First-principles data

## AlInCu₂Te₄ in I4̄, tetragonal, Hg_Al
the study of a defect (r²SCAN+rVV10, against HSE06's band edges) results
defect's formation energy in mid-gap, under the growth that favours it: -0.14 eV

## GeSiO₄ in Cmmm, orthorhombic
DFT (r2SCAN) results
net moment: 0.00 μB per atom